DFT results

formula	symmetry	case	functional	net spin moment of the cell [μB]	largest spin moment on one atom [μB]
cubic Ba₂UZnO₆	Fm3̄m	neutral O vacancy defect (VO), 40-atom host supercell	PBEsol+U	2	0.850
hexagonal RbKSc₂S₄	P6̄m2	neutral S vacancy defect (VS) (site 2 of 2), 32-atom host supercell	HSE06	0.000	0.000